DFT results

A sheet of InSnSe3 (P-31m) (2L) was studied in mBEEF, where its ionization energy equals 6.05 eV.
A neutral Si vacancy defect (Vac_Si) (site 1 of 2) in In2SiO5 (P-1) (cell size N_atoms = 32) was studied in DFT-HSE06, where its calculated widest DOS gap near the Fermi level EF equals 2.776 eV, its calculated gap between the highest occupied and lowest unoccupied levels equals 2.776 eV, its net spin magnetization integrated over the cell equals 4 μ_B and its maximum site-projected spin moment equals 0.927 μ_B.
Al2Ga3NP4 (C2) was studied in DFT-r2SCAN, where its atomic volume equals 18.0 Å³ per atom.
Within DFT-HSE06, the (001) surface of TiSiO4 (P21/c) (9.5 Å film) is found to have an ionization energy of 7.46 eV.
A neutral Co-on-Pt antisite in CoPtNi2Al4 (I4/mmm) (32-atom cell, from the pure elements) was studied in SCAN (remark: doubtful: it includes the strain energy of another functional's geometry), where its defect formation enthalpy ΔHf equals 1.34 eV.
Within optB88-vdW, Y3Zr3TaN8 (R-3m) is found to have a near-Fermi-level density of states (DOS, window half-width ≈ 0.4 eV) of 0.181 states/eV per atom.
Within HISS, the (001) VNbO4 surface (I4_1/a) (10.1 Å thin film) is found to have a net magnetization of 0.33 Bohr magnetons per atom.
Within rev-vdW-DF2, Al2SiO5 (Cmcm) is found to have an electron effective mass of 0.41 m_e.
Within MEAM (force field), the (100) Pt4Cu5 surface (I4/mmm) (15.8 Å thin film) is found to have a surface energy of 1.75 J m⁻².
ZrInSb2 (Amm2) was studied in MACE-MPA-0 (machine-learned potential), where its formation energy from the elements equals -0.31 eV/atom.
Cu2InGaSe4 (I-4) was studied in DFT-HSE06, where its incompressibility equals 26 GPa.
Within DFT-PBEsol, an Au substitutional on Ni (Au_Ni) in MnFePtNi (Imm2) (1 in every 8 substituted) is found to have a length of lattice vector a of 3.643 angstrom, a lattice parameter b of 3.680 angstrom, a lattice parameter c of 7.380 angstrom, an average bond length at the dopant site (12 nearest neighbors) of 2.672 angstrom and a relative variation of the volume per atom of 2.429 %.
The neutral Al self-interstitial (Al_i) in La5Ru3Al2 (I2_13) (40-atom supercell, referenced to the pure elements) was studied in DFT-HSE06 (remark: doubtful: it includes the strain energy of another functional's geometry), where its defect formation enthalpy ΔHf equals 1.89 eV.
MnFe4 (I4/mmm) was studied in MEAM (force field), where its GH equals 79.59 GPa, its E_Hill equals 205.3 GPa, its single-crystal elastic constant C11 equals 226.4 GPa, its single-crystal elastic constant C12 equals 131.6 GPa, its single-crystal elastic constant C13 equals 128.3 GPa and its single-crystal elastic constant C33 equals 234.8 GPa.
The neutral Hf self-interstitial (Hf_i) in Hf5Ga2Sb (Fmmm) (cell size N_atoms = 32) was studied in r2SCAN+SOC, where its near-Fermi-level density of states (DOS, window half-width ≈ 0.4 eV) equals 0.787 states/eV per atom.
Within PET-OMat-S (machine-learned potential), ordered In0.25Al0.75Sb (Cm) is found to have an atomic volume of 31.7 Å³ per atom.